{"formula": "silicon (Si)", "case": "complex formed by a substitutional tellurium atom and a substitutional antimony atom, in its lowest form at each charge", "xc": "HSE06", "remark": "the pair may not be bound", "variation in defect formation energy with Fermi level at the top of the valence band, charge state +2, isotropic volume change of -1.5% [meV]": 234, "variation in defect formation energy with Fermi level at the top of the valence band, charge state +2, isotropic volume change of +1.5% [meV]": -229, "change in defect formation energy at -2% biaxial strain in the (001) plane, most favorable orientation, charge state +2, Fermi level at the VBM [meV]": 559, "change in defect formation energy at +2% biaxial strain in the (001) plane, most favorable orientation, charge state +2, Fermi level at the VBM [meV]": -72, "E_form(ε = -1%) − E_form(ε = 0), uniaxial σ ∥ [110], q = +2, EF = EV, lowest-energy orientation [meV]": 221, "E_form(ε = +1%) − E_form(ε = 0), uniaxial σ ∥ [110], q = +2, EF = EV, lowest-energy orientation [meV]": -34}
{"formula": "germanium (Ge)", "case": "vanadium interstitial defect, in its lowest form at each charge", "xc": "HSE06", "remark": "a doubtful electronic state", "variation in defect formation energy with Fermi level at the top of the valence band, charge state +1, isotropic volume change of -1.5% [meV]": 84, "variation in defect formation energy with Fermi level at the top of the valence band, charge state +1, isotropic volume change of +1.5% [meV]": -80, "change in defect formation energy at -2% biaxial strain in the (001) plane, most favorable orientation, charge state +1, Fermi level at the VBM [meV]": 209, "change in defect formation energy at +2% biaxial strain in the (001) plane, most favorable orientation, charge state +1, Fermi level at the VBM [meV]": 11, "E_form(ε = -1%) − E_form(ε = 0), uniaxial σ ∥ [110], q = +1, EF = EV, lowest-energy orientation [meV]": 96, "E_form(ε = +1%) − E_form(ε = 0), uniaxial σ ∥ [110], q = +1, EF = EV, lowest-energy orientation [meV]": 1}